Formula, Space group, Method, Result
alpha-lithium gallate, -, DFT-r2SCAN, mean Bader basin volume (Li) 3.0 Å³; mean Bader basin volume (Ga) 6.8 Å³; mean Bader basin volume (O) 12.7 Å³
barium silver chromium selenide (BaAgCrSe₃), P2₁/m, DFT-r2SCAN, mean Bader basin volume (Ag) 18.6 Å³; mean Bader basin volume (Ba) 26.6 Å³; mean Bader basin volume (Cr) 11.6 Å³; mean Bader basin volume (Se) 29.6 Å³
MgZrWO6, P42nm, DFT-r2SCAN, mean Bader basin volume (Mg) 4.7 Å³; mean Bader basin volume (Zr) 10.1 Å³; mean Bader basin volume (W) 8.5 Å³; mean Bader basin volume (O) 13.5 Å³
Pd2NiAl, I4/mmm, DFT-r2SCAN, mean Bader basin volume (Pd) 17.9 Å³; mean Bader basin volume (Ni) 11.4 Å³; mean Bader basin volume (Al) 6.3 Å³
Tb-Ag-In compound TbAg₂In, Fm3̄m, DFT-r2SCAN, mean Bader basin volume (Tb) 17.1 Å³; mean Bader basin volume (Ag) 22.2 Å³; mean Bader basin volume (In) 22.4 Å³
lithium lead magnesium oxide (Li₂PbMgO₄), I4̄m2, DFT-r2SCAN, mean Bader basin volume (Li) 3.2 Å³; mean Bader basin volume (Pb) 13.1 Å³; mean Bader basin volume (Mg) 4.7 Å³; mean Bader basin volume (O) 14.8 Å³
rhodium indium antimonide (Rh₄InSb₃), Pm, DFT-r2SCAN, mean Bader basin volume (Rh) 18.2 Å³; mean Bader basin volume (In) 17.3 Å³; mean Bader basin volume (Sb) 19.5 Å³
Rb2La2PaS6, C2/m, r2SCAN+rVV10, mean Bader basin volume (Rb) 29.3 Å³; mean Bader basin volume (La) 21.6 Å³; mean Bader basin volume (Pa) 20.5 Å³; mean Bader basin volume (S) 35.6 Å³